Simulation summary

compound	space group	theory	lattice constant a [Å]	lattice constant b [Å]	lattice constant c [Å]
ZnSnO3	P-1	DFT (PBE)	3.276	6.175	6.725
monoclinic NaOH	-	DFT (PBEsol)	3.405	3.371	5.681